When a substitutional Hg impurity at the Ge site in tetragonal GeO2 (charge 0, spin 1, about D2h symmetry, nucleus: Ge with 6 O at 1.87 to 1.89 Å, 3.47 Å from the atom with the most spin, mean of 4 alike) is calculated with r2SCAN on HSE06 geometries, the C_Q(⁷³Ge) is 12.8 MHz and the integrated spin magnetization in the atom's Voronoi volume is -0.001 electrons.